K₂LiGdH₆ (Fm-3m, cubic)
functional: DFT-r2SCAN
B0: 21 GPa

Ag₃F₂ (P6₃/mmc, hexagonal)
functional: r²SCAN+rVV10
B0: 97 GPa

Mg3Ni2Sn (Fd-3m)
functional: r²SCAN+rVV10
B0: 87 GPa

Sr₃Ca₃RhPd₂ (P-6, hexagonal)
functional: DFT-r2SCAN
B0: 37 GPa

ZrCo₂Al₅ (I4/mmm, tetragonal)
functional: DFT-r2SCAN
B0: 132 GPa

Sr₃Ge₂Si₂Te (I-42m, tetragonal)
functional: r²SCAN+rVV10
B0: 37 GPa

LaPdGe (P6₃/mmc, hexagonal)
functional: DFT-r2SCAN
B0: 91 GPa

BaTa₁₈Mo₁₆As₄ (P4/mmm, tetragonal)
functional: r²SCAN+rVV10
B0: 170 GPa

Sr₂IrZn (R3m, rhombohedral)
functional: r²SCAN+rVV10
B0: 28 GPa

Zr₁₉MoSb₁₂N₃Te (P312, trigonal)
functional: DFT-r2SCAN
B0: 118 GPa

BaSrPt₂O₆ (P31m, trigonal)
functional: DFT-r2SCAN
B0: 80 GPa

Ba₄Lu₆O₁₃ (Iba2, orthorhombic)
functional: DFT-r2SCAN
B0: 107 GPa

SrY₉Ga₂S₈ (P2/m, monoclinic)
functional: DFT-PBEsol
B0: 84 GPa

Fe₂W₂MoO₁₂ (P2₁/c, monoclinic)
functional: r²SCAN+U
B0: 19 GPa

FePd (C2/m)
functional: DFT-r2SCAN
B0: 177 GPa

Zr₂Be₄H₃ (P6/mmm, hexagonal)
functional: DFT-r2SCAN
B0: 138 GPa

Ba₂CdHfO₅ (Pmma, orthorhombic)
functional: DFT-r2SCAN
B0: 115 GPa

Zn₇Ge(SH)₁₆ (C2, monoclinic)
functional: DFT-r2SCAN
B0: 13 GPa

Gd₃SiON₃H₂ (Cmc2₁, orthorhombic)
functional: DFT-r2SCAN
B0: 109 GPa

tau1-Fe₃Al₃Si₂
functional: DFT-r2SCAN
B0: 150 GPa

Sc5Se5S3 (P21)
functional: r²SCAN+rVV10
B0: 51 GPa

InAsO₃ (Pnma, orthorhombic)
functional: DFT-r2SCAN
B0: 124 GPa

LaRu (Cmcm, orthorhombic)
functional: DFT-r2SCAN
B0: 67 GPa

CsSc₃Os₂Sn (I4/mmm, tetragonal)
functional: DFT-r2SCAN
B0: 35 GPa

IrSn₂Si (P2₁/c, monoclinic)
functional: DFT-r2SCAN
B0: 99 GPa

CaCoAs₂O₇ (P2₁/c, monoclinic)
functional: r²SCAN+U
B0: 82 GPa

HfCoRu₂Al₂ (P-3m1, trigonal)
functional: DFT-r2SCAN
B0: 205 GPa

MgTi₆Ru₇ (R-3, rhombohedral)
functional: DFT-r2SCAN
B0: 217 GPa

TiTa₂N₃ (P-62m, hexagonal)
functional: DFT-PBEsol
B0: 324 GPa

NiZn₂ (Cmcm, orthorhombic)
functional: DFT-r2SCAN
B0: 146 GPa

Rb₂MgZn₂Sn₂S₈ (C2, monoclinic)
functional: DFT-r2SCAN
B0: 39 GPa

CuBe4AlO6 (R-3m)
functional: r²SCAN+U
B0: 211 GPa